reaction Al(dmap)(CH3)* → Al(CH3)* + dmap* on Al/Cu-terminated η2-CuAl(001) (axes b < c < a), dmap: 1-dimethylamino-2-propoxide by rev-vdW-DF2 (remark: DFT didn't follow the whole path) -> Al-O distance in the transition state (breaking bond) 3.13 Å, magnitude of the transition state's imaginary frequency (rigid slab) 69 cm-1, zero-point correction to the forward barrier -0.04 eV